{"compound": "rock salt magnesium oxide", "system": "magnesium-site cobalt (CoMg), charge 0, spin 3/2, about D2h symmetry, nucleus: Co with 6 O at 2.12 to 2.13 Å, part of the defect and with the most spin", "method": "hybrid DFT (HSE06)", "remark": "transition-metal guests' couplings missed their lab check; the orbital term is left out, and may be large", "principal ⁵⁹Co hyperfine value (smallest in size) [MHz]": -121, "principal ⁵⁹Co hyperfine value (middle in size) [MHz]": -151, "principal ⁵⁹Co hyperfine value (largest in size) [MHz]": -234, "core-polarization part of the isotropic ⁵⁹Co hyperfine coupling [MHz]": -233}
{"compound": "anatase TiO2", "space_group": "I41/amd", "system": "Co on Ti's site, charge 0, spin 1/2, about C2v symmetry, nucleus: Co with 6 O at 1.77 to 1.92 Å, part of the defect and with the most spin", "method": "hybrid DFT (HSE06)", "remark": "transition-metal guests' couplings missed their lab check; a lower, rearranged state exists; the orbital term is left out, and may be large", "principal ⁵⁹Co hyperfine value (smallest in size) [MHz]": 57.4, "principal ⁵⁹Co hyperfine value (middle in size) [MHz]": 67.8, "principal ⁵⁹Co hyperfine value (largest in size) [MHz]": -482, "core-polarization part of the isotropic ⁵⁹Co hyperfine coupling [MHz]": -242}